Computed values

1. (1 1 0) rock-salt PbSe surface [Fm3̄m], 10.9 Å film: DFT (PBE) surface formation energy 0.41 J/m2
2. ZrAs₂ [Pnma], As-site Ge (7-fold site), 6.25% Ge: DFT (PBE) density of states N(E) averaged over approximately EF ± 0.4 eV 0.226 states/eV per atom
3. Ge₂Sc₂Se₅ [P3̄m1], atomically thin sheet, 2 layers: r2SCAN+rVV10 avg. NN distance rNN 2.709 Å, geometric thickness (center to center of the outermost atoms) 28.67 Å, mean interlayer spacing ⟨d⟩ 15.93 Å
4. CdSnS3 [R-3], Tl substituting for Cd, 1 in 6: B3LYP theoretical largest energy gap near the Fermi level 0.410 eV, theoretical occupied-unoccupied gap 0.000 eV
5. (1 0 0) Ti₃Ta₂NbC₆ surface [C2/m], 4.7 Å film: PET-OMat-S (machine-learned potential) surface formation energy 3.42 J/m2
6. ordered Si₀.₂₅Ge₀.₇₅O₂ [P3m1]: rSCAN (remark: doubtful: it includes the strain energy of another functional's geometry) excess enthalpy over a mechanical mixture of P63/mmc SiO₂ and P63/mmc GeO₂ 13.23 meV atom⁻¹
7. TaNbPdS₆, atomically thin sheet: SevenNet-0 (machine-learned potential) heat of formation -0.82 eV/atom
8. (1 0 0) ZrMoIr₂Si₂ surface [Pmn2₁], 5.7 Å film: DFT (r2SCAN) density of states N(E) averaged over approximately EF ± 0.2 eV 0.658 states/eV per atom